Compound  Symmetry  Theory  Remark  Computed smallest direct gap [eV]
monoclinic ordered Ga0.5Al0.5Sb  P2_1/m  DFT (PBEsol)  doubtful: the gap is so narrow that the bands may be crossed or inverted  0.221